Within r²SCAN, Rb₆AmO₆ [R3̄] is found to have an electron mass (in the ab plane) of 22 m_e and an electron mass (along c) of 37 m_e.

Within r²SCAN, K2Pb(SeO4)2 [R-3m] is found to have an electron mass (in the ab plane) of 0.46 m_e and an electron mass (along c) of 2.0 m_e.

Within r²SCAN+U, Ba₂NiF₆ [I4/mmm] is found to have an electron mass (in the ab plane) of 4.2 m_e.

GdY2SbO7 [Cmcm] was studied in r²SCAN, where its electron mass (along a) equals 0.60 m_e, its electron mass (along b) equals 0.62 m_e and its electron mass (along c) equals 0.64 m_e.

C₅H₉NO₂ [P2₁2₁2₁] was studied in r²SCAN+rVV10, where its electron mass (along b) equals 3.6 m_e, its electron mass (along a) equals 5.0 m_e and its electron mass (along c) equals 18 m_e.

TlICl2 [P63/mmc] was studied in r²SCAN+rVV10, where its electron mass (in the ab plane) equals 2.2 m_e and its electron mass (along c) equals 0.52 m_e.

Within r²SCAN+rVV10, Pb₄La₂O₇ [P1̄] is found to have an electron mass (at 5° from [1−10]) of 0.53 m_e, an electron mass (at 6° from [110]) of 0.68 m_e and an electron mass (normal to the ab plane) of 26 m_e.

Ti₃NbO₈ [C2/m] was studied in r²SCAN+U, where its electron mass (at 44° from c) equals 0.75 m_e, its electron mass (along b) equals 1.3 m_e and its electron mass (at 44° from the normal to the bc plane) equals 2.4 m_e.